Relaxed structures from a DFT study of a single Ag adatom at a B step (with a triangular microfacet) of Re(0001)

They can include metastable forms and reference structures, such as a clean host or a free molecule. Learned potentials proposed many of the starting structures, and made any amorphous part.

A clean slab (Re108), relaxed in r2SCAN+rVV10 with the first 54 atoms held:
108
Lattice="8.2545 0 0 0 19.5761 0 0 0 25.1" pbc="T T F"
Re 1.376 0.69 2
Re 4.127 0.69 2
Re 6.879 0.69 2
Re 1.376 12.025 2.361
Re 4.127 12.025 2.361
Re 6.879 12.025 2.361
Re 0 3.011 2.542
Re 2.752 3.011 2.542
Re 5.503 3.011 2.542
Re 0 14.346 2.903
Re 2.752 14.346 2.903
Re 5.503 14.346 2.903
Re 1.376 5.331 3.084
Re 4.127 5.331 3.084
Re 6.879 5.331 3.084
Re 1.376 16.666 3.445
Re 4.127 16.666 3.445
Re 6.879 16.666 3.445
Re 0 7.652 3.626
Re 2.752 7.652 3.626
Re 5.503 7.652 3.626
Re 0 18.987 3.987
Re 2.752 18.987 3.987
Re 5.503 18.987 3.987
Re 1.376 9.972 4.168
Re 4.127 9.972 4.168
Re 6.879 9.972 4.168
Re 1.376 1.731 4.529
Re 4.127 1.731 4.529
Re 6.879 1.731 4.529
Re 0 12.293 4.71
Re 2.752 12.293 4.71
Re 5.503 12.293 4.71
Re 0 4.051 5.071
Re 2.752 4.051 5.071
Re 5.503 4.051 5.071
Re 1.376 14.613 5.252
Re 4.127 14.613 5.252
Re 6.879 14.613 5.252
Re 1.376 6.372 5.613
Re 4.127 6.372 5.613
Re 6.879 6.372 5.613
Re 0 16.933 5.794
Re 2.752 16.933 5.794
Re 5.503 16.933 5.794
Re 0 8.692 6.155
Re 2.752 8.692 6.155
Re 5.503 8.692 6.155
Re 1.376 19.254 6.336
Re 4.127 19.254 6.336
Re 6.879 19.254 6.336
Re 1.376 11.013 6.697
Re 4.127 11.013 6.697
Re 6.879 11.013 6.697
Re 0 2.014 6.898
Re 2.752 2.014 6.898
Re 5.503 2.014 6.898
Re 0 13.327 7.293
Re 2.752 13.327 7.293
Re 5.503 13.327 7.293
Re 1.376 4.287 7.471
Re 4.127 4.287 7.471
Re 6.879 4.287 7.471
Re 1.376 15.641 7.829
Re 4.127 15.641 7.829
Re 6.879 15.641 7.829
Re 0 6.614 8.012
Re 2.752 6.614 8.012
Re 5.503 6.614 8.012
Re 0 17.974 8.358
Re 2.752 17.974 8.358
Re 5.503 17.974 8.358
Re 1.376 8.938 8.543
Re 4.127 8.938 8.543
Re 6.879 8.938 8.543
Re 1.376 0.706 8.871
Re 4.127 0.706 8.871
Re 6.879 0.706 8.871
Re 0 11.298 9.091
Re 2.752 11.298 9.091
Re 5.503 11.298 9.091
Re 0 3.071 9.489
Re 2.752 3.071 9.489
Re 5.503 3.071 9.489
Re 1.376 13.629 9.71
Re 4.127 13.629 9.71
Re 6.879 13.629 9.71
Re 1.376 5.377 9.879
Re 4.127 5.377 9.879
Re 6.879 5.377 9.879
Re 0 15.966 10.045
Re 2.752 15.966 10.045
Re 5.503 15.966 10.045
Re 0 7.69 10.407
Re 2.752 7.69 10.407
Re 5.503 7.69 10.407
Re 1.376 18.276 10.564
Re 4.127 18.276 10.564
Re 6.879 18.276 10.564
Re 1.376 9.975 10.948
Re 4.127 9.975 10.948
Re 6.879 9.975 10.948
Re 0 1.004 11.047
Re 2.752 1.004 11.047
Re 5.503 1.004 11.047
Re 0 12.229 11.415
Re 2.752 12.229 11.415
Re 5.503 12.229 11.415

A clean slab (Re108), relaxed in PBEsol with the first 54 atoms held:
108
Lattice="8.2527 0 0 0 19.5718 0 0 0 25.0945" pbc="T T F"
Re 1.376 0.69 2
Re 4.126 0.69 2
Re 6.877 0.69 2
Re 1.376 12.023 2.361
Re 4.126 12.023 2.361
Re 6.877 12.023 2.361
Re 0 3.01 2.541
Re 2.751 3.01 2.541
Re 5.502 3.01 2.541
Re 0 14.343 2.903
Re 2.751 14.343 2.903
Re 5.502 14.343 2.903
Re 1.376 5.33 3.083
Re 4.126 5.33 3.083
Re 6.877 5.33 3.083
Re 1.376 16.663 3.445
Re 4.126 16.663 3.445
Re 6.877 16.663 3.445
Re 0 7.65 3.625
Re 2.751 7.65 3.625
Re 5.502 7.65 3.625
Re 0 18.982 3.986
Re 2.751 18.982 3.986
Re 5.502 18.982 3.986
Re 1.376 9.97 4.167
Re 4.126 9.97 4.167
Re 6.877 9.97 4.167
Re 1.376 1.73 4.528
Re 4.126 1.73 4.528
Re 6.877 1.73 4.528
Re 0 12.29 4.709
Re 2.751 12.29 4.709
Re 5.502 12.29 4.709
Re 0 4.05 5.07
Re 2.751 4.05 5.07
Re 5.502 4.05 5.07
Re 1.376 14.61 5.251
Re 4.126 14.61 5.251
Re 6.877 14.61 5.251
Re 1.376 6.37 5.612
Re 4.126 6.37 5.612
Re 6.877 6.37 5.612
Re 0 16.93 5.793
Re 2.751 16.93 5.793
Re 5.502 16.93 5.793
Re 0 8.69 6.154
Re 2.751 8.69 6.154
Re 5.502 8.69 6.154
Re 1.376 19.25 6.335
Re 4.126 19.25 6.335
Re 6.877 19.25 6.335
Re 1.376 11.01 6.696
Re 4.126 11.01 6.696
Re 6.877 11.01 6.696
Re 0 2.014 6.894
Re 2.751 2.014 6.894
Re 5.502 2.014 6.894
Re 0 13.327 7.282
Re 2.751 13.327 7.282
Re 5.502 13.327 7.282
Re 1.376 4.289 7.465
Re 4.126 4.289 7.465
Re 6.877 4.289 7.465
Re 1.376 15.639 7.82
Re 4.126 15.639 7.82
Re 6.877 15.639 7.82
Re 0 6.616 8.001
Re 2.751 6.616 8.001
Re 5.502 6.616 8.001
Re 0 17.97 8.349
Re 2.751 17.97 8.349
Re 5.502 17.97 8.349
Re 1.376 8.938 8.53
Re 4.126 8.938 8.53
Re 6.877 8.938 8.53
Re 1.376 0.708 8.857
Re 4.126 0.708 8.857
Re 6.877 0.708 8.857
Re 0 11.295 9.074
Re 2.751 11.295 9.074
Re 5.502 11.295 9.074
Re 0 3.073 9.471
Re 2.751 3.073 9.471
Re 5.502 3.073 9.471
Re 1.376 13.627 9.693
Re 4.126 13.627 9.693
Re 6.877 13.627 9.693
Re 1.376 5.381 9.869
Re 4.126 5.381 9.869
Re 6.877 5.381 9.869
Re 0 15.968 10.038
Re 2.751 15.968 10.038
Re 5.502 15.968 10.038
Re 0 7.694 10.397
Re 2.751 7.694 10.397
Re 5.502 7.694 10.397
Re 1.376 18.271 10.557
Re 4.126 18.271 10.557
Re 6.877 18.271 10.557
Re 1.376 9.98 10.933
Re 4.126 9.98 10.933
Re 6.877 9.98 10.933
Re 0 0.99 11.03
Re 2.751 0.99 11.03
Re 5.502 0.99 11.03
Re 0 12.228 11.4
Re 2.751 12.228 11.4
Re 5.502 12.228 11.4

A clean slab (Re108), relaxed in RPBE with the first 54 atoms held:
108
Lattice="8.3547 0 0 0 19.8137 0 0 0 25.4047" pbc="T T F"
Re 1.393 0.699 2.024
Re 4.177 0.699 2.024
Re 6.962 0.699 2.024
Re 1.393 12.171 2.39
Re 4.177 12.171 2.39
Re 6.962 12.171 2.39
Re 0 3.047 2.573
Re 2.785 3.047 2.573
Re 5.57 3.047 2.573
Re 0 14.52 2.939
Re 2.785 14.52 2.939
Re 5.57 14.52 2.939
Re 1.393 5.396 3.121
Re 4.177 5.396 3.121
Re 6.962 5.396 3.121
Re 1.393 16.869 3.487
Re 4.177 16.869 3.487
Re 6.962 16.869 3.487
Re 0 7.745 3.67
Re 2.785 7.745 3.67
Re 5.57 7.745 3.67
Re 0 19.217 4.036
Re 2.785 19.217 4.036
Re 5.57 19.217 4.036
Re 1.393 10.093 4.219
Re 4.177 10.093 4.219
Re 6.962 10.093 4.219
Re 1.393 1.752 4.584
Re 4.177 1.752 4.584
Re 6.962 1.752 4.584
Re 0 12.442 4.767
Re 2.785 12.442 4.767
Re 5.57 12.442 4.767
Re 0 4.101 5.133
Re 2.785 4.101 5.133
Re 5.57 4.101 5.133
Re 1.393 14.79 5.316
Re 4.177 14.79 5.316
Re 6.962 14.79 5.316
Re 1.393 6.449 5.682
Re 4.177 6.449 5.682
Re 6.962 6.449 5.682
Re 0 17.139 5.864
Re 2.785 17.139 5.864
Re 5.57 17.139 5.864
Re 0 8.798 6.23
Re 2.785 8.798 6.23
Re 5.57 8.798 6.23
Re 1.393 19.487 6.413
Re 4.177 19.487 6.413
Re 6.962 19.487 6.413
Re 1.393 11.146 6.779
Re 4.177 11.146 6.779
Re 6.962 11.146 6.779
Re 0 2.039 6.98
Re 2.785 2.039 6.98
Re 5.57 2.039 6.98
Re 0 13.491 7.376
Re 2.785 13.491 7.376
Re 5.57 13.491 7.376
Re 1.393 4.341 7.558
Re 4.177 4.341 7.558
Re 6.962 4.341 7.558
Re 1.393 15.832 7.918
Re 4.177 15.832 7.918
Re 6.962 15.832 7.918
Re 0 6.697 8.103
Re 2.785 6.697 8.103
Re 5.57 6.697 8.103
Re 0 18.192 8.454
Re 2.785 18.192 8.454
Re 5.57 18.192 8.454
Re 1.393 9.048 8.642
Re 4.177 9.048 8.642
Re 6.962 9.048 8.642
Re 1.393 0.715 8.973
Re 4.177 0.715 8.973
Re 6.962 0.715 8.973
Re 0 11.435 9.194
Re 2.785 11.435 9.194
Re 5.57 11.435 9.194
Re 0 3.11 9.592
Re 2.785 3.11 9.592
Re 5.57 3.11 9.592
Re 1.393 13.793 9.823
Re 4.177 13.793 9.823
Re 6.962 13.793 9.823
Re 1.393 5.444 9.987
Re 4.177 5.444 9.987
Re 6.962 5.444 9.987
Re 0 16.163 10.157
Re 2.785 16.163 10.157
Re 5.57 16.163 10.157
Re 0 7.786 10.525
Re 2.785 7.786 10.525
Re 5.57 7.786 10.525
Re 1.393 18.496 10.684
Re 4.177 18.496 10.684
Re 6.962 18.496 10.684
Re 1.393 10.099 11.07
Re 4.177 10.099 11.07
Re 6.962 10.099 11.07
Re 0 1.006 11.171
Re 2.785 1.006 11.171
Re 5.57 1.006 11.171
Re 0 12.376 11.546
Re 2.785 12.376 11.546
Re 5.57 12.376 11.546
